DFT results

r2SCAN+rVV10 run on HBr on the Si(100)-(2×1):F surface, one F on every dimer atom, associative (non-dissociative) adsorption at 0.85 nm⁻² finished: smallest interatomic distance between non-bonded adsorbate Br and surface F atoms = 3.19 Å, largest Br-H bond length change upon adsorption = 0.002 Å